Calculated properties

[rev-vdW-DF2] CH3CHCH2* → CH2CHCH2* + H* on Rh(100): breaking C-H bond distance at the TS = 1.38 Å, TS imaginary mode frequency with a frozen slab (absolute value) = 530 cm⁻¹, Bader charge on the adsorbate in the transition state (net) = -0.03 e, ZPVE correction to the forward barrier height = -0.10 eV